DFT results

NbTaAl (Imma)
functional: HSE
calculated energy band gap: 0.0 eV

Pt2NiCuAl2 (#160)
functional: r2SCAN+rVV10
calculated energy band gap: 0.0 eV

VCu3 (#225)
functional: r2SCAN+SOC
calculated energy band gap: 0.0 eV

Li2ZnCl2Br2 (#65)
functional: PBE0
calculated energy band gap: 5.3 eV

TiIrZn2 (#216)
functional: PBEsol+DMFT
calculated energy band gap: 0.0 eV

Hf3VC4 (#221)
functional: GAM
calculated energy band gap: 0.0 eV

TiPtAuZn (I-4m2)
functional: GGA-PBEsol
calculated energy band gap: 0.0 eV

NiCoO2 (#166), +2.4% equibiaxial strain in (0001)
functional: r²SCAN
calculated energy band gap: 0.0 eV

Cd3Zn2S3Se2 (#160)
functional: DD-r2SCANH
calculated energy band gap: 2.6 eV

Sr4Mg2Sb3As (#8)
functional: HSE12s+SOC
calculated energy band gap: 1.3 eV

Ta2AlC (#160), same cell size and shape as V2AlC
functional: HSE
calculated energy band gap: 0.0 eV
lab value: unstrained Ta2AlC (211 MAX phase, P63/mmc): band gap 0 eV (a metal, no gap)

RbCdF2Br (#99)
functional: MS-PBEl
calculated energy band gap: 3.2 eV

InGaS2 (#31), ε_[010] = -2.4%, uniaxial
functional: TM
calculated energy band gap: 2.1 eV

wurtzite beryllium monosulfide, +1.5% equibiaxial strain in (11-20)
functional: SCAN0
calculated energy band gap: 5.5 eV
lab value: unstrained BeS (F-43m): band gap 5.5 eV

ZrNb2CN2 (I4/mmm)
functional: r²SCAN
calculated energy band gap: 0.0 eV

RbCdAsF6 (P312)
functional: HSE
calculated energy band gap: 5.6 eV

dimagnesium silicate (#164), uniaxially strained by +2.4% along [1-100], zero transverse strain
functional: HSE
calculated energy band gap: 6.5 eV
lab value: unstrained Mg2SiO4 (forsterite, Pnma): band gap 8.8 eV

radium sulphide (#225)
functional: HSE
calculated energy band gap: 3.4 eV

M'-LuTaO4 (P2/c), +2.4% biaxial strain in the (100) plane
functional: HLE17
calculated energy band gap: 4.4 eV

CoAsO4 (C2/m), -1.2% biaxial strain in the (100) plane
functional: HISS
calculated energy band gap: 5.5 eV

SrMgAgSn2 (#119), ε_[001] = -3%, uniaxial
functional: OFR2
calculated energy band gap: 0.0 eV

InGa4P4Sb (#160), [11-20], [1-100] shear strain component = +2.25%
functional: HSE
calculated energy band gap: 0.5 eV

La2IBr5 (Cm)
functional: DD-RSH-CAM
calculated energy band gap: 4.4 eV

ScAlN2 (#160)
functional: PBEsol0
calculated energy band gap: 4.6 eV